First-principles data

We ran PBE0-D3(BJ)//ωB97X-D3(BJ) on the gas-phase dissociative ionization e⁻ + BHEt2 → BEt2 + H⁺ + 2 e⁻ (remark: not checked against measurements) and found that its thermochemical threshold at 0 K is 17.85 eV.